## monoclinic Co4Pt5Ni [P2/m]
BEEF-vdW results
theoretical band gap: 0.00 eV

## monoclinic Hf2NbSnS8 [P2/m], -2% uniaxial strain along [001]
rVV10 results
theoretical band gap: 0.00 eV

## rhombohedral MgPb3S3Se [R3m]
LAK results
theoretical band gap: 0.91 eV

## trigonal ZrTiSe2Te2 [P-3m1]
hybrid DFT (HSE06) results
theoretical band gap: 0.00 eV

## triclinic C5H3ClN2O2 [P1]
HSE06+D3(BJ) results
theoretical band gap: 3.68 eV

## orthorhombic KTlCdSnS4 [I222]
DFT (r2SCAN) results
theoretical band gap: 2.77 eV

## trigonal Ga2Zn2O5 [P-3m1]
RS-DDH results
theoretical band gap: 3.83 eV

## β-berlinite (AlPO4)
DFT-PBEsol results
theoretical band gap: 5.49 eV
expt.: AlPO4 (phase not stated): optical gap 8.1 eV

## trigonal YGaN2 [P3m1], on the lattice of InGaN2
DFT (LDA) results
theoretical band gap: 1.68 eV

## orthorhombic Hf3SnO8 [Cmmm]
evGW0@r2SCAN results
theoretical band gap: 3.76 eV

## orthorhombic TaRhCoPt [Pmmm], +0.5% uniaxial strain along [001]
DFT (r2SCAN) results
theoretical band gap: 0.00 eV

## Ta2Ru4CuNi [P4/mmm]
TM results
theoretical band gap: 0.00 eV